{"compound": "HfZr7S4", "space_group": "C2/m", "system": "near configuration", "method": "DFT (LDA)", "DOS near EF (about ±0.4 eV) [states/eV per atom]": 0.588}